Within DFT-r2SCAN, the 155Gd Mössbauer spectrum of orthorhombic LaGd3V4O16 [C222, #21] is found to have a mean isomer shift against a source in SmPd3 of 0.61 mm/s.
Within DFT-r2SCAN, tetragonal BaNiN [P4/mmm, #123] is found to have a bulk modulus of 86 GPa.